Computed values

## diamond cubic Si (Fd-3m), Zn on Si's site next to interstitial Cu, charge +1, spin 1, about C3v symmetry, nucleus: Si with 4 Si at 2.36 to 2.37 Å, 3.79 Å from the atom with the most spin, mean of 6 alike
HSE results
remark: the ground state is unsure; probably depends on the cell's size; the isotropic part lacks core polarization
²⁹Si isotropic hyperfine coupling constant: -4.74 MHz
b(²⁹Si) (A∥ = a + 2b): -2.28 MHz

## the reaction SiH2CH2CHCH2* → SiHCH2CHCH2* + H* on Si-terminated IrSi(011) (axes b < a < c)
optB88-vdW//rev-vdW-DF2 results
remark: the same calculation in rev-vdW-DF2 missed its lab check
forward activation barrier from the adsorbed reactant: 0.32 eV

## addition WOCl4(g) + NH3(g) → W(NH2)(OH)Cl4(g)
transition-state theory with Eckart tunneling on ωB97M-V//ωB97X-D3(BJ) results
remark: not checked against measurements; may be far slower at low pressure
log₁₀ of the rate coefficient in cm³ molecule⁻¹ s⁻¹ at 100 °C in the high-pressure limit: -31.2
log₁₀ of the rate coefficient in cm³ molecule⁻¹ s⁻¹ at 200 °C in the high-pressure limit: -27.4
log₁₀ of the rate coefficient in cm³ molecule⁻¹ s⁻¹ at 300 °C in the high-pressure limit: -24.9
log₁₀ of the rate coefficient in cm³ molecule⁻¹ s⁻¹ at 400 °C in the high-pressure limit: -23.1

## native copper oxide modeled as Cu2O(100) with 5.6 bridging OH nm⁻², reaction [C2H3O2]* + Hf(NMe2)4 → NMe2* + [C2H3O2]Hf(NMe2)3* (Hf(NMe2)4 = tetrakis(dimethylamido)hafnium) at a full inhibitor layer of acetic acid (bound by AcOH + OH* → C2H3O2* + H2O; 5.6 per nm²), at a gas pressure of 10 Pa, in a 1.43 nm² simulation cell
transition-state theory on rev-vdW-DF2//r2SCAN+rVV10 results
remark: not checked against measurements; an unconfirmed saddle; in the adsorbed product the ligand only bridges to the surface; with estimated vibrations
log kb (base 10, backward reaction, s⁻¹) at 250 °C: 3.5

## a-Al2O3 slab with 7.2 surface OH per nm², MoO2Cl2 adsorbed on a full inhibitor layer of hexamethyldisilazane (bound by SiMe3(NHSiMe3) + H* → SiC3H9* + SiC3H11N; 2.7 per nm²), less one molecule per cell,, at a gas pressure of 10 Pa, in a 1.11 nm² simulation cell
transition-state theory on r2SCAN+rVV10 results
remark: not checked against measurements; one patch of a glass that a learned potential made; the slab has a lower form; with estimated vibrations
log10 θeq of the intact molecule at 400 °C, neglecting reactions: -4.4

## TiN (100), bare, reaction MoOCl4 → MoOCl3* + Cl* at a full inhibitor layer of butanal (bound by butanal → C4H7O* + ½ H2; 5.6 per nm²), less one molecule per cell,, 1.78 nm² of surface per supercell
optB88-vdW//r2SCAN+rVV10 results
remark: not checked against measurements; from a constrained structure, not a true saddle
energy of the transition state with respect to the separated reactants: -2.71 eV
shift of the transition-state energy by the inhibitor, inhibited less uninhibited surface, each at its best site: 2.06 eV

## monoclinic ZrO2 (No. 14), complex of fluorine incorporated on the oxygen sublattice and nitrogen incorporated on the oxygen sublattice, charge-state-specific ground-state geometry
HSE results
remark: not checked against measurements
relaxation volume for q = -1, EF at the VBM: 3.6 Å^3
relaxation volume in charge state -1 with the Fermi level at the conduction band minimum: 4.1 Å^3

## a-TiO2 slab with 4.1 surface OH per nm², tetrakis(dimethylamido)hafnium adsorbed on a full inhibitor layer of pyridine (bound by pyridine + H* → C5H6N*; 1.4 per nm²), at a gas pressure of 10 Pa, in a 1.46 nm² simulation cell
transition-state theory on HSE06-D3(BJ)//r2SCAN+rVV10 results
remark: not checked against measurements; one patch of a glass that a learned potential made; the reference layer relaxed to a lower form; with estimated vibrations
log10 θeq of the intact molecule at 250 °C, neglecting reactions: -1.9

## polar orthorhombic (Pca21) ZrO2 with Y on 3.12% of the cation sites and Ta on 3.12% of the cation sites, stress-free, one quasi-random Zr30YTaO64 cell, single domain, axis 1 the long one and 3 along the polarization as counted from fluorite
GGA-PBEsol results
remark: not checked against measurements
elastic constant C44: 81 GPa
elastic constant C55: 83 GPa
elastic constant C66: 119 GPa

## amorphous SiO2 with 2.1 OSiMe3 and 2.1 OH per nm², O atom (in CH2O2; bonded to H and C; donating an H bond to O) of reacted HCOOH (turned into C2H5O2 (with CH3 from the slab, on Si)), surface concentration Γ = 0.69 nm⁻²
PBEsol ΔSCF on r2SCAN+rVV10 geometries results
remark: not checked against measurements; one small patch, and a learned potential made the glass; the surface is metastable, as it has a lower form; other products may be lower
O 1s BE shift (ref. O bound to H and C in HCOOH gas): -3.39 eV

## monoclinic HfO2 (P21/c), F on O's site, on the 4e site with 3 Hf + 1 O neighbours at a mean 2.19 Å, in the growth that favours it most, with chemical potentials relative to the elements of -5.08 eV for F and -5.67 eV for O
r2SCAN with HSE06 band edges results
remark: not checked against measurements
formation energy E_f of the defect with charge +1 for a Fermi level at the top of the valence band: -4.24 eV
formation energy E_f of the defect with charge -1 for a Fermi level at the top of the valence band: 6.60 eV
formation energy (EF = Eg/2): -1.40 eV

## bare Ru(0001), ordered monolayer of the alkyne C14H26 (R-C≡CH → RCC* + ½ H2, R = dodecyl), 3.97 molecules per nm², 1 per cell
rev-vdW-DF2 results
number of tail bonds in the gauche conformation: 0 per cell
average number of bonds to the surface: 6 per molecule
mean bond length between adsorbate C and surface Ru: 2.18 Å

## a-InGaZnO (In:Ga:Zn = 1:1:2), Ga atom (bonded to 4 O; 3.41 Å from the defect) at interstitial H (charge -1; as H on metal; nearest metals Ga at 1.6 Å, Ga at 2.4 Å, In at 2.4 Å, Zn at 2.5 Å and Zn at 3.2 Å)
r²SCAN results
remark: such values missed their lab check; a learned potential made the glass; usually not the lowest form at this charge; the sign means little, as η is near 1
C_Q(⁷¹Ga): -8.2 MHz
asymmetry ηQ of the quadrupole coupling tensor: 0.96

## crystalline InGaZnO4 (R3m) at a substitutional Hf doping level of 1.4×10²¹/cm³ (In-site fraction 11.1%), gallium and zinc occupying different crystal layers, neutral dopant superlattice, r2SCAN cell parameters of the undoped host, site symmetry m (Cs), SOC excluded
r²SCAN results
remark: the same calculation in HSE06 missed its lab check; another form is close in energy, and other methods may prefer it
calculated electron-induced band gap change in the pristine host (jellium model, equal carrier density): -0.002 eV
optical bandgap increase of the undoped host with as many excess electrons in a homogeneous neutralizing background: 1.355 eV
electron optical effective mass (undoped host, same electron concentration, jellium background): 0.465 mₑ
unscreened Drude plasma energy with the dopants replaced by jellium at the same free-electron density: 2.01 eV

## gas-phase reaction AlMe2(acac) → AlMe2 + acac, acac: acetylacetonato
a collision-limit estimate on PBE0-D3(BJ) results
remark: not checked against measurements
log₁₀ of the upper-bound high-pressure-limit rate coefficient in s⁻¹ at 200 °C: -40.6
log₁₀ of the upper-bound high-pressure-limit rate coefficient in s⁻¹ at 300 °C: -29.9
log₁₀ of the upper-bound high-pressure-limit rate coefficient in s⁻¹ at 400 °C: -22.4

## Pt substituting for one Rh atom at a depth of 3.7 Å in Rh(100)
BEEF-vdW on rescaled rev-vdW-DF2 geometries results
remark: the same calculation in rev-vdW-DF2 missed its lab check on pure metals
energy to replace one rhodium atom with platinum using the elemental solids as reservoirs: -0.04 eV

## bare TiN(100) versus amorphous SiO2 with 4.1 OH per nm², initial uptake of tricarbonyl(1,3-cyclohexadiene)ruthenium after the inhibitor butanal (100 Pa; a layer with a one-molecule gap in each cell wherever it stays), precursor at 10 Pa
transition-state theory on optB88-vdW//r2SCAN+rVV10 (no better than guessing on published processes) results
remark: r2SCAN+rVV10 missed its lab check on sticking probabilities; first steps on ideal surfaces, not a film's selectivity; one patch of a glass that a learned potential made; the limits are for a further step that takes 1 s or no time; the slab has a lower form; this approach missed its lab check on selectivity; uptake on SiO2 may be too low; uptake on TiN(100) is rough
lower limit of the base-10 logarithm of the rate of uptake on TiN(100) relative to that on SiO2 at 150 °C: -20.8
lower limit of the base-10 logarithm of the rate of uptake on TiN(100) relative to that on SiO2 at 250 °C: -16.9
lower limit of the base-10 logarithm of the rate of uptake on TiN(100) relative to that on SiO2 at 350 °C: -14.2
upper-bound log10 uptake-rate ratio TiN(100)/SiO2 at 150 °C: -10.6
upper-bound log10 uptake-rate ratio TiN(100)/SiO2 at 250 °C: -7.2
upper-bound log10 uptake-rate ratio TiN(100)/SiO2 at 350 °C: -7.3

## amorphous In-Ga-Zn oxide (In:Ga:Zn = 2:2:1), O atom (bonded to 1 In, 1 Ga and 1 Zn at 1.89 to 2.20 Å), defect-free, quenched sample 2
r2SCAN with semicore states results
remark: such values missed their lab check; a learned potential made the glass
¹⁷O quadrupole coupling C_Q (eQV_zz/h): 3.81 MHz

## the gas-phase dissociative ionization e⁻ + BBr3(NCMe) → BBr3 + MeCN⁺ + 2 e⁻, NCMe: acetonitrile
ωB97M-V//ωB97X-D3(BJ) results
remark: not checked against measurements
thermochemical threshold Eth(0 K): 12.32 eV

## pseudomorphic tungsten on aluminum (100)
RPBE results
remark: the same calculation in r2SCAN+rVV10 missed its lab check on wetting
per-atom energy of deposited monolayer 1 relative to the unstrained bulk metal (negative if the film wets the substrate): 1.45 eV
ΔEf (ML 2) per atom vs. unstrained bulk metal: 0.54 eV
ΔEf (ML 3) per atom vs. unstrained bulk metal: 0.47 eV
difference in surface energy between the 1 ML-covered and clean substrate, film atoms referenced to the bulk metal: 2.82 J/m²
cohesive energy per atom of the first monolayer on the substrate, including film–substrate bonding, vs. free atoms (positive = bound): 6.20 eV
energy of the substrate-capped first monolayer relative to the uncapped overlayer, per film atom: -0.93 eV

## vacant O site with H and F introduced, near the interface of amorphous Al2O3 on amorphous InGaZn4O7, at a depth of 0.2 Å in amorphous Al2O3 from interface 1
HSE results
remark: one site in one model; one charge is only metastable; this method missed its lab check
+2/+1 CTL referenced to the VBM of amorphous InGaZn4O7: 4.74 eV
+2/0 CTL referenced to the VBM of amorphous InGaZn4O7: 2.83 eV

## monoclinic InGaZnO4 (No. 10), vacancy on the gallium sublattice, Ga and Zn ordered in rows, charge 0, spin 1/2, about C1 symmetry, nucleus: In with 6 O at 2.13 to 2.22 Å, 4.74 Å from the atom with the most spin
DD-PBE0 on HSE06 geometries results
remark: the state is in doubt
net spin within the atom's Voronoi cell: 0.000 electrons

## Cl_O in amorphous In-Ga-Zn-O (In:Ga:Zn = 4:2:3), O position with first-shell In at 2.05, 2.10, 2.11 Å in the undefected host, EF at the CB minimum, (1/2)Cl2 and (1/2)O2 as energy references
HSE results
remark: a learned potential made the glass; not checked against measurements; one site in one model
ΔEf (charge +1): 1.75 eV

## the aqueous cleavage of the Si-N bond of SiF3-N(SiH3)2 (a cluster model of silicon nitride) by HO2⁻ (keeping its O-O bond), 3 further explicit waters, etchant at 1 mol/L, associative path
LC-ωPBE-D3(BJ)/SMD//B3LYP-D4 results
remark: this method missed its lab check; ωB97M-V's Si-N barriers are far below those from measured etch rates
Gibbs free energy of activation ΔG‡ at 25 °C for the greatest climb from the reactants or any previously reached minimum (whether or not on the path): 73.1 kJ mol⁻¹
log10 k (Eyring, per bond, k in s⁻¹, 25 °C, 1 M etchant): 0.0

## RhH(CO)2(ads) → Rh(CO)2(ads) + H(ads) on RhAl(110) with mixed Al/Rh termination
RPBE//rev-vdW-DF2 results
remark: this method puts whole depositions too far uphill
ΔrE for separately adsorbed species: -0.29 eV

## the aqueous cleavage of the Si-O bond of Si(OSiH3)2F-OSiH3 (a cluster model of SiO2) by HF with H3O⁺, 3 further explicit waters, etchant at 1 mol/L, its parts already together, associative path
PBE0-D3(BJ)/SMD//B3LYP-D4 results
remark: this method missed its lab check; the change with temperature is unreliable
log10(k_Eyring/s⁻¹) per bond at 80 °C with 1 mol/L pre-associated etchant: 0.5

## CH2CH adsorbed on Si-terminated ZrSi2(021) (axes c < a < b)
rev-vdW-DF2 results
shortest adsorbate-to-substrate C–Si bond distance: 1.87 Å
shortest adsorbate-to-substrate C–Zr bond distance: 2.54 Å
longest C-H bond length in the adsorbate: 1.10 Å
d_C–C of the adsorbed species: 1.37 Å

## the gas-phase reaction GeH3(OiPr) → GeH2 + iPrOH
CCSD(T)//PBE0-D3(BJ) results
remark: not checked against measurements
ΔH‡ (298 K), one step: 230.5 kJ mol⁻¹

## the gas-phase silylation Al(CH3)2Cl + SiH4 → Al(SiH3)(CH3)Cl + CH4
CCSD(T)//ωB97X-D3(BJ) results
remark: not checked against measurements
enthalpy of activation at 298 K (singlet pathway, from separated reactants): 151.3 kJ mol⁻¹

## AlH(CH3)I adsorbed on Al-terminated θ-CuAl2(001)
r2SCAN+rVV10//rev-vdW-DF2 results
remark: the same calculation in rev-vdW-DF2 missed its lab check
adsorption energy ΔE_ads (exothermic negative): -2.06 eV
formation energy relative to Al(s), CH4(g), HI(g) and H2(g): -1.90 eV

## gaseous SiH3Ph, name: phenylsilane
ωB97M-V without VV10//ωB97X-D3(BJ) results
permanent dipole moment: 0.94 D

## a-InGaZnO (In:Ga:Zn = 1:2:1), Zn atom (bonded to 4 O at 1.89 to 2.01 Å), quenched, defect-free, sample ID 2
r²SCAN results
remark: such values missed their lab check; a learned potential made the glass
⁶⁷Zn quadrupole coupling C_Q (eQV_zz/h): 28.9 MHz
asymmetry ηQ of the quadrupole coupling tensor: 0.55